{"formula": "Cs2HgCdF6", "sg": "Fm-3m, No. 225", "xc": "r²SCAN", "K_0 [GPa]": 63}
{"formula": "Al3SbTe3", "sg": "Amm2, No. 38", "xc": "r2SCAN+rVV10", "K_0 [GPa]": 31}